First-principles data

Formula; Case; Theory; Remark; Lower bound on log10 of the ratio of the uptake rate on H-terminated Si to that on SiOCH at 250 °C; Lower bound on log10 of the ratio of the uptake rate on H-terminated Si to that on SiOCH at 400 °C; Lower bound on log10 of the ratio of the uptake rate on H-terminated Si to that on SiOCH at 550 °C; Upper bound on log10 of the ratio of the uptake rate on H-terminated Si to that on SiOCH at 250 °C; Upper bound on log10 of the ratio of the uptake rate on H-terminated Si to that on SiOCH at 400 °C; Upper bound on log10 of the ratio of the uptake rate on H-terminated Si to that on SiOCH at 550 °C
Si(100)-(2×1), with one H on each dimer atom versus methylated amorphous SiO2 (a model of SiOCH), with 2.8 Si-CH3 and 1.4 OH per nm²; "initial uptake of SiH2I2 after the inhibitor (dimethylamino)trimethylsilane (100 Pa; a full layer wherever it stays), 10 Pa precursor partial pressure"; transition-state theory on ωB97M-V//r2SCAN+rVV10 (no better than guessing on published processes); "r2SCAN+rVV10 missed its lab check on sticking probabilities; first steps on ideal surfaces, not a film's selectivity; one patch of a glass that a learned potential made; the limits are for a further step that takes 1 s or no time; the slab may have a lower form; this approach missed its lab check on selectivity; uptake on H-terminated Si is rough; uptake on SiOCH may be too low"; -2.8; -1.9; -1.4; -1.3; -0.8; -0.4